Relaxed structures from a DFT study of Mg on Al's site next to interstitial H in AlN (P63mc)

They can include metastable forms, forms that only their symmetry keeps from distorting, and reference structures, such as a clean host or a free molecule. Many lattices were held, and may come from another functional. Learned potentials proposed many of the starting structures, and made any amorphous part.

A supercell with the defect (35 Al, 1 H, 1 Mg and 36 N atoms), relaxed in r2SCAN:
73
Lattice="-7.7678 -2.6908 -4.9789 7.7678 2.6908 -4.9789 4.6607 -8.0725 4.9789" pbc="T T T"
N -1.534 -0.885 -8.056
N 1.567 -0.891 -8.064
Al 0.022 -1.805 -7.461
H -4.171 -2.407 -5.975
N -3.321 -1.915 -5.662
N -1.532 -4.494 -5.564
N 1.57 -4.507 -5.571
N 4.667 -4.481 -5.572
N 0.088 -1.861 -5.607
N 3.121 -1.8 -5.563
N 4.647 0.891 -5.525
Al 1.556 -6.284 -4.977
Al 4.649 -6.273 -4.982
Al 0.033 -3.591 -4.98
Al 3.108 -3.595 -4.982
Mg -1.566 -0.902 -5.008
Al 1.549 -0.914 -4.983
Al 4.662 -0.911 -4.982
Al 6.225 1.803 -5.001
Al -3.075 -3.696 -4.919
N -4.662 -6.276 -3.082
N -1.555 -6.277 -3.075
N 1.542 -6.277 -3.088
N 4.671 -6.271 -3.091
N 7.765 -6.274 -3.055
N -3.102 -3.591 -3.056
N 0.004 -3.59 -3.078
N 3.109 -3.597 -3.081
N 6.214 -3.585 -3.078
N 1.556 -0.898 -3.073
N 4.664 -0.909 -3.087
N 7.768 -0.905 -3.086
N -1.575 -0.909 -2.973
Al 4.677 0.909 -2.632
Al -3.111 -7.176 -2.492
Al -0.001 -7.171 -2.491
Al 6.203 -7.18 -2.478
Al 3.107 -7.149 -2.486
Al -4.666 -4.49 -2.476
Al -1.537 -4.486 -2.479
Al 1.552 -4.487 -2.489
Al 4.664 -4.485 -2.485
Al 7.77 -4.47 -2.479
Al -0.013 -1.792 -2.487
Al 3.104 -1.81 -2.503
Al 6.222 -1.794 -2.489
Al 9.321 -1.796 -2.487
Al -3.105 -1.792 -2.448
N -1.559 -9.861 -0.593
N -0.006 -7.154 -0.586
N 6.202 -7.18 -0.585
N 3.088 -7.063 -0.633
N -1.549 -4.478 -0.588
N 1.542 -4.462 -0.593
N 4.671 -4.467 -0.587
N 7.77 -4.488 -0.589
N 10.874 -4.476 -0.581
N 0.008 -1.794 -0.579
N 3.113 -1.797 -0.59
Al -1.562 -6.261 0.003
Al 1.56 -6.251 -0.003
Al 4.638 -6.272 -0.009
Al 7.746 -6.277 -0.006
Al 0 -3.58 0.003
Al 3.101 -3.598 -0.003
Al 6.226 -3.598 0.006
Al 1.546 -0.902 0.008
Al -0.083 -8.889 0.061
N 1.548 -6.274 1.899
N 4.649 -6.275 1.898
N 7.755 -6.271 1.889
Al 3.097 -7.187 2.49
Al 6.194 -7.172 2.471

A supercell with the defect (35 Al, 1 H, 1 Mg and 36 N atoms), relaxed in HSE06:
73
Lattice="-7.7678 -2.6908 -4.9789 7.7678 2.6908 -4.9789 4.6607 -8.0725 4.9789" pbc="T T T"
N -1.533 -0.885 -8.056
N 1.568 -0.891 -8.064
Al 0.023 -1.805 -7.461
H -4.175 -2.41 -5.979
N -3.327 -1.918 -5.664
N -1.532 -4.494 -5.563
N 1.571 -4.507 -5.571
N 4.667 -4.481 -5.572
N 0.089 -1.862 -5.608
N 3.121 -1.8 -5.563
N 4.647 0.891 -5.523
Al 1.556 -6.284 -4.977
Al 4.648 -6.272 -4.983
Al 0.034 -3.592 -4.981
Al 3.108 -3.595 -4.982
Mg -1.566 -0.902 -5.008
Al 1.549 -0.914 -4.984
Al 4.663 -0.912 -4.983
Al 6.225 1.803 -5.001
Al -3.075 -3.697 -4.918
N -4.662 -6.276 -3.082
N -1.554 -6.277 -3.075
N 1.542 -6.277 -3.087
N 4.672 -6.27 -3.091
N 7.765 -6.273 -3.054
N -3.101 -3.591 -3.056
N 0.005 -3.59 -3.078
N 3.109 -3.596 -3.081
N 6.215 -3.585 -3.078
N 1.556 -0.898 -3.073
N 4.665 -0.909 -3.087
N 7.768 -0.905 -3.086
N -1.575 -0.909 -2.971
Al 4.677 0.909 -2.635
Al -3.11 -7.176 -2.492
Al -0.001 -7.171 -2.491
Al 6.203 -7.18 -2.478
Al 3.107 -7.148 -2.487
Al -4.666 -4.49 -2.476
Al -1.537 -4.486 -2.479
Al 1.552 -4.487 -2.489
Al 4.665 -4.485 -2.485
Al 7.771 -4.47 -2.48
Al -0.013 -1.792 -2.487
Al 3.104 -1.809 -2.503
Al 6.222 -1.794 -2.489
Al 9.322 -1.796 -2.488
Al -3.105 -1.792 -2.447
N -1.559 -9.861 -0.593
N -0.006 -7.154 -0.586
N 6.201 -7.18 -0.585
N 3.088 -7.063 -0.633
N -1.549 -4.478 -0.588
N 1.542 -4.462 -0.593
N 4.672 -4.466 -0.587
N 7.77 -4.488 -0.589
N 10.874 -4.476 -0.581
N 0.009 -1.794 -0.579
N 3.113 -1.797 -0.59
Al -1.562 -6.261 0.003
Al 1.56 -6.25 -0.003
Al 4.638 -6.271 -0.009
Al 7.745 -6.277 -0.007
Al 0.001 -3.58 0.003
Al 3.101 -3.598 -0.003
Al 6.226 -3.598 0.006
Al 1.546 -0.902 0.008
Al -0.084 -8.889 0.061
N 1.549 -6.274 1.899
N 4.649 -6.275 1.898
N 7.755 -6.271 1.889
Al 3.097 -7.187 2.491
Al 6.194 -7.172 2.471

A supercell with the defect (35 Al, 1 H, 1 Mg and 36 N atoms), relaxed in PBEsol:
73
Lattice="-7.7678 -2.6908 -4.9789 7.7678 2.6908 -4.9789 4.6607 -8.0725 4.9789" pbc="T T T"
N -1.531 -0.883 -8.058
N 1.568 -0.89 -8.063
Al 0.022 -1.804 -7.462
H -4.195 -2.422 -5.979
N -3.328 -1.919 -5.665
N -1.529 -4.495 -5.564
N 1.572 -4.507 -5.571
N 4.668 -4.48 -5.572
N 0.084 -1.86 -5.606
N 3.12 -1.8 -5.562
N 4.647 0.891 -5.521
Al 1.557 -6.285 -4.978
Al 4.65 -6.272 -4.984
Al 0.034 -3.592 -4.98
Al 3.108 -3.595 -4.982
Mg -1.574 -0.906 -5.01
Al 1.548 -0.913 -4.983
Al 4.663 -0.912 -4.982
Al 6.226 1.803 -5.003
Al -3.072 -3.695 -4.917
N -4.662 -6.275 -3.082
N -1.555 -6.276 -3.074
N 1.543 -6.277 -3.088
N 4.672 -6.271 -3.091
N 7.766 -6.273 -3.051
N -3.101 -3.591 -3.052
N 0.005 -3.591 -3.078
N 3.11 -3.597 -3.08
N 6.215 -3.585 -3.077
N 1.556 -0.898 -3.073
N 4.665 -0.91 -3.086
N 7.768 -0.904 -3.086
N -1.576 -0.91 -2.975
Al 4.678 0.909 -2.634
Al -3.11 -7.175 -2.493
Al 0 -7.171 -2.491
Al 6.203 -7.18 -2.478
Al 3.108 -7.149 -2.488
Al -4.666 -4.49 -2.475
Al -1.536 -4.486 -2.478
Al 1.553 -4.488 -2.489
Al 4.665 -4.486 -2.485
Al 7.771 -4.469 -2.479
Al -0.012 -1.792 -2.49
Al 3.105 -1.809 -2.504
Al 6.222 -1.794 -2.489
Al 9.322 -1.794 -2.488
Al -3.106 -1.793 -2.446
N -1.556 -9.862 -0.593
N -0.005 -7.151 -0.586
N 6.201 -7.18 -0.584
N 3.087 -7.067 -0.632
N -1.548 -4.477 -0.587
N 1.543 -4.461 -0.593
N 4.672 -4.467 -0.586
N 7.771 -4.488 -0.588
N 10.875 -4.475 -0.583
N 0.01 -1.793 -0.581
N 3.114 -1.795 -0.59
Al -1.562 -6.261 0.004
Al 4.638 -6.273 -0.009
Al 7.745 -6.276 -0.006
Al 1.56 -6.249 -0.003
Al 0.001 -3.579 0.003
Al 3.102 -3.597 -0.004
Al 6.227 -3.598 0.006
Al 1.547 -0.902 0.007
Al -0.08 -8.887 0.062
N 1.549 -6.273 1.899
N 4.649 -6.275 1.898
N 7.754 -6.27 1.89
Al 3.097 -7.187 2.488
Al 6.195 -7.172 2.471

A supercell with the defect (35 Al, 1 H, 1 Mg and 36 N atoms), relaxed in RPBE:
73
Lattice="-7.7678 -2.6908 -4.9789 7.7678 2.6908 -4.9789 4.6607 -8.0725 4.9789" pbc="T T T"
N -1.53 -0.883 -8.057
N 1.568 -0.89 -8.064
Al 0.023 -1.804 -7.462
H -4.18 -2.414 -5.982
N -3.323 -1.917 -5.664
N -1.529 -4.494 -5.564
N 1.571 -4.507 -5.571
N 4.667 -4.48 -5.572
N 0.083 -1.86 -5.605
N 3.12 -1.8 -5.562
N 4.647 0.891 -5.52
Al 1.556 -6.285 -4.978
Al 4.649 -6.272 -4.984
Al 0.034 -3.592 -4.98
Al 3.108 -3.595 -4.982
Mg -1.575 -0.907 -5.011
Al 1.548 -0.913 -4.983
Al 4.663 -0.912 -4.982
Al 6.226 1.804 -5.003
Al -3.073 -3.696 -4.917
N -4.662 -6.275 -3.081
N -1.555 -6.276 -3.074
N 1.542 -6.277 -3.088
N 4.672 -6.27 -3.091
N 7.766 -6.274 -3.051
N -3.102 -3.59 -3.052
N 0.005 -3.59 -3.078
N 3.11 -3.597 -3.08
N 6.215 -3.585 -3.077
N 1.556 -0.898 -3.072
N 4.665 -0.91 -3.085
N 7.768 -0.904 -3.086
N -1.576 -0.91 -2.977
Al 4.679 0.91 -2.638
Al -3.111 -7.176 -2.493
Al -0.001 -7.171 -2.491
Al 6.203 -7.18 -2.478
Al 3.108 -7.148 -2.488
Al -4.666 -4.49 -2.476
Al -1.537 -4.486 -2.478
Al 1.552 -4.488 -2.489
Al 4.665 -4.486 -2.485
Al 7.771 -4.47 -2.48
Al -0.013 -1.792 -2.49
Al 3.104 -1.809 -2.503
Al 6.223 -1.794 -2.489
Al 9.322 -1.795 -2.488
Al -3.105 -1.792 -2.445
N -1.559 -9.861 -0.593
N -0.005 -7.152 -0.586
N 6.2 -7.181 -0.584
N 3.087 -7.068 -0.631
N -1.548 -4.478 -0.587
N 1.542 -4.461 -0.593
N 4.672 -4.468 -0.586
N 7.77 -4.488 -0.588
N 10.875 -4.475 -0.583
N 0.009 -1.793 -0.581
N 3.113 -1.797 -0.589
Al -1.562 -6.261 0.003
Al 4.638 -6.273 -0.009
Al 7.744 -6.277 -0.007
Al 1.56 -6.25 -0.003
Al 0.001 -3.579 0.003
Al 3.102 -3.598 -0.003
Al 6.227 -3.598 0.006
Al 1.547 -0.901 0.006
Al -0.082 -8.887 0.062
N 1.549 -6.274 1.899
N 4.649 -6.275 1.898
N 7.754 -6.27 1.89
Al 3.097 -7.187 2.488
Al 6.194 -7.172 2.471
